Simulation summary

BiSSc2 (R-3m); PBEsol; formation energy -1.3 eV/atom
Co2Fe3Ni6Pd (Pm); PET-OMat-S (machine-learned potential); formation energy 0.0 eV/atom
Cd3Zn2STe4 (Cm), at 3 GPa; r²SCAN; hole mass (harmonic mean over directions) 0.254 m_e
Br6In2KSc (R3); PBEsol (remark: doubtful); hole mass (harmonic mean over directions) 1.520 m_e
CuGe2As3 (Cc), at 1 GPa; PBEsol; volume 22 Å³/atom
lithium aluminate (P6_3/mmc), at 8 gigapascals; PBEsol; mean electron effective mass 0.49 m_e
HoAl2 (Fd-3m); PBEsol (remark: not the ground state); volume 20 Å³/atom
MnNb8 (I4/mmm); PBEsol; density of states within about 0.2 eV of the Fermi level 1.147 states/eV per atom